First-principles data

At the r2SCAN+rVV10 level, initially bare InP(110), after adsorbing 8.2 HCl per nm² (1.47 nm² cell) (remark: a rebuilt layer, which a real surface needn't reach; from a provisional projection) shows a ⟨ICOHP⟩ of H–P bonds, added H bound to 1 P of -6.55 eV and an ICOBI_avg (H–P) for added H with 1 H–P bonds of 0.96.
At the ωB97X-D3(BJ) level, gaseous SbCl2Br⁺ (doublet, cation of: bromodichloroantimony) shows a q_Hirshfeld(Sb) of 0.72 e, a per-atom Cl Hirshfeld charge of 0.06 e, a q_Hirshfeld(Br) of 0.16 e, a Hirshfeld spin density on Sb of 0.43, a per-atom Cl Hirshfeld spin population of 0.16 and a Hirshfeld spin density on Br of 0.24.